First-principles data

| Crystal | Symmetry | System | Functional | Remark | Cleavage energy E_cl [J m⁻²] |
|---|---|---|---|---|---|
| tetragonal Ta5Te2 | I4/mmm | 2D slab, 1-layer | r2SCAN+D3(BJ)-ATM | - | 0.5 |
| monoclinic ZrSnS4 | C2/c | 2D slab, 1-layer | HSE06+D3 | - | 0.2 |
| NaAlP2Se6 | C2 | sheet, 2 layers | MACE-MPA-0+D3(BJ) (machine-learned potential) | - | 0.3 |
| monoclinic Pt5Se7Te3 | Cm | 2D slab, layer count 2 | r2SCAN+D3(BJ) | - | 0.5 |
| monoclinic Hf4VS8Se2 | Cm | 2D slab, 1-layer | r2SCAN+D3(BJ) | - | 0.3 |
| monoclinic ScBi2SbTe6 | Pm | 2D slab, 1-layer | PET-OMAD-S+D3(BJ) (machine-learned potential) | - | 0.7 |
| tetragonal Ti2SiAsTe2 | P-4m2 | 2D slab, layer count 2 | r2SCAN+D3(BJ) | doubtful | 0.5 |
| orthorhombic ZrSnSe4 | Pmn21 | 2D slab, 1-layer | rVV10 | - | 0.4 |
| TaW2S3Se3 | Cm | sheet, 2 layers | r2SCAN+D3(BJ) | - | 0.5 |
| monoclinic NiTa2S6 | C2/m | 2D slab, 1-layer | rVV10 | - | 0.4 |
| orthorhombic MoSSe | Pmmn | 2D slab, layer count 4 | r2SCAN+D3(BJ) | - | 0.5 |
| monoclinic CdSn2O2Br2 | C2/m | 2D slab, layer count 2 | DFT-LDA | - | 0.2 |
| monoclinic CaOBr | C2/m | 2D slab, 1-layer | MACE-MPA-0+D3(BJ) (machine-learned potential) | - | 0.2 |
| AlAsSiS | P3m1 | sheet, 2 layers | r2SCAN+D4+SOC | - | 0.2 |
| orthorhombic In2SeS | Pmn21 | 2D slab, 1-layer | HSE06+D3 | - | 0.2 |
| ZnAs2F12 | P-1 | sheet, 1 layer | r2SCAN+D3(BJ) | - | 0.2 |
| InSiS3 | P-31m | sheet, 3 layers | r2SCAN+D3(BJ) | - | 0.3 |
| hexagonal SnZnSeTe | P63mc | 2D slab, layer count 2 | r2SCAN+rVV10 | - | 0.4 |
| monoclinic Sb2S3 | P21/m | 2D slab, 1-layer | r2SCAN+rVV10 | - | 0.4 |
| rhombohedral GeBi2Se4 | R-3m | 2D slab, 1-layer | DFT-LDA | - | 0.3 |
| rhombohedral Hf3VTe8 | R-3m | 2D slab, layer count 2 | rev-vdW-DF2 | doubtful | 0.3 |
| tetragonal LiO2Cl | P42/ncm | 2D slab, layer count 3 | HSE06+D3 | - | 0.3 |
| rhombohedral Bi3Te4 | R-3m | 2D slab, 1-layer | r2SCAN+D3(BJ) | - | 0.3 |
| orthorhombic MoO2Cl2 | Pmc21 | 2D slab, 1-layer | rVV10 | - | 0.1 |
| trigonal Hf2ZrS3Se3 | P31m | 2D slab, layer count 2 | MACE-MPA-0+D3(BJ) (machine-learned potential) | - | 0.4 |
| monoclinic AgNCO | P21/m | 2D slab, layer count 2 | r2SCAN+D3(BJ) | - | 0.7 |
| Ta7Se12 | C2/m | sheet, 1 layer | rVV10 | - | 0.5 |
| ZrICl | C2/m | sheet, 1 layer | r2SCAN+D3(BJ) | - | 0.3 |
| Li2PdI6 | P-31m | sheet, 2 layers | HSE06+D3 | - | 0.1 |
| α-MgCl2 | R-3m | 2D slab, 1-layer | rev-vdW-DF2 | - | 0.2 |
| Pt2STe3 | C2/m | sheet, 1 layer | rVV10 | - | 0.4 |
| trigonal LaH2I | P-3m1 | 2D slab, layer count 2 | r2SCAN+D3(BJ)+SOC | - | 0.2 |